Calculated properties

Formula & Space group & Functional & Remark & ΔH_mix relative to AlInO₃ (R3c) and AlGaO₃ (R3c) [meV/atom] \\
\hline
ordered AlIn₀.₅Ga₀.₅O₃ & R3, rhombohedral & LDA & doubtful: it includes the strain energy of another functional's geometry & 17.06 \\